formula  space group  case  functional  remark  ¹⁷⁷Hf isotropic hyperfine parameter a_iso [MHz]  dipolar ¹⁷⁷Hf hyperfine coupling constant T (A∥ = a_iso + 2T) [MHz]
HfO2  Pca21  complex formed by a vacancy on the oxygen sublattice and fluorine at the oxygen position (VO–FO), charge 0, spin 1/2, on the O site with 3 Hf at a mean 2.10 Å and the O site with 4 Hf at a mean 2.18 Å, about C1 symmetry, nucleus: Hf with 6 O at 2.03 to 2.23 Å, 3.35 Å from the atom with the most spin  r2SCAN on HSE06 geometries  hardly checked against measurements for such a metal; the electron may be partly the host's own; the orbital term is left out, and may be large; the isotropic part lacks core polarization  73.0  5.78
quartz (SiO2)  P3221  complex formed by lithium in an interstitial position and hafnium at the silicon position (Li_i–Hf_Si), charge 0, spin 1/2, about C2 symmetry, nucleus: Hf with 4 O at 1.94 to 2.05 Å, part of the defect and with the most spin  r2SCAN on HSE06 geometries  hardly checked against measurements for such a metal; this charge is never the stable one; the orbital term is left out, and may be large; the isotropic part lacks core polarization  723  7.61
alpha-Al2O3  R-3c  Ca on Al's site next to Hf on Al's site, charge -1, spin 1/2, about C3 symmetry, nucleus: Hf with 6 O at 2.06 to 2.13 Å, part of the defect and with the most spin  HSE06  hardly checked against measurements for such a metal; the orbital term is left out, and may be large; the isotropic part lacks core polarization  47.7  11.8
HfSiO4  I41/amd  complex formed by yttrium at the hafnium position and fluorine at the oxygen position (YHf–FO), charge -1, spin 1/2, about Cs symmetry, nucleus: Hf with 7 O at 2.10 to 2.23 Å and 1 F at 2.34 Å, 3.3 Å from the atom with the most spin  r2SCAN on HSE06 geometries  this charge is never the stable one; the isotropic part lacks core polarization  12.3  1.10
cubic Y2O3  Ia-3  Al on Y's site next to Hf on Y's site, charge 0, spin 1/2, on the Y site with 6 O at a mean 2.28 Å and the Y site with 6 O at a mean 2.28 Å, about C1 symmetry, nucleus: Hf with 6 O at 2.00 to 2.20 Å, part of the defect, 5.19 Å from the atom with the most spin  HSE06  hardly checked against measurements for such a metal; the isotropic part lacks core polarization  13.3  0.18
HfZrO4  Pc  Al on Hf's site next to N on O's site, polar orthorhombic phase, Hf and Zr in alternate (001) planes, charge +1, spin 1/2, on the O site with 2 Hf and 1 Zr at a mean 2.11 Å, about C1 symmetry, nucleus: Hf with 7 O at 2.08 to 2.29 Å, 3.13 Å from the atom with the most spin  HSE06  the isotropic part lacks core polarization  24.0  2.13